1. InGaAl2N4 (space group I-4), at 7.5 GPa: DFT-PBEsol relative change in volume ΔV/V$_{0}$ -3.780 %
2. Al$_{3}$BN$_{4}$ (space group P3m1), under an applied pressure of 2 GPa: DFT (LDA) relative change in volume ΔV/V$_{0}$ -0.846 %
3. rhombohedral Sb (space group R-3m), under an applied pressure of 3 GPa: DFT-PBE relative change in volume ΔV/V$_{0}$ -6.884 %
4. TiCuBaO$_{4}$ (space group I4mm), under an applied pressure of 4 GPa: DFT-PBEsol relative change in volume ΔV/V$_{0}$ -2.529 %
5. BaMgC2O6 (space group R-3c), at 8 GPa: DFT-PBE relative change in volume ΔV/V$_{0}$ -9.785 %
6. wurtzite AlN (space group P6$_{3}$mc), under an applied pressure of 9 GPa: DFT-PBE relative change in volume ΔV/V$_{0}$ -4.198 %
7. ordered W$_{0.5}$Mo$_{0.5}$PBr (space group P-6m2), under an applied pressure of 1 GPa: rev-vdW-DF2 relative change in volume ΔV/V$_{0}$ -1.506 %
8. 4H-SiC, under an applied pressure of 3 GPa: DFT-PBEsol relative change in volume ΔV/V$_{0}$ -1.312 %
9. 2H-GeC, under an applied pressure of 3 GPa: DFT-PBEsol relative change in volume ΔV/V$_{0}$ -1.546 %
10. alpha-quartz-type CO$_{2}$, under an applied pressure of 7.5 GPa: DFT-PBEsol relative change in volume ΔV/V$_{0}$ -3.575 %
11. ReWTe$_{4}$ (space group P-6m2), under an applied pressure of 1.5 GPa: r2SCAN+rVV10 relative change in volume ΔV/V$_{0}$ -3.884 %
12. ReMoS$_{4}$ (space group P-6m2), under an applied pressure of 4 GPa: PBE+D3(BJ) relative change in volume ΔV/V$_{0}$ -5.921 %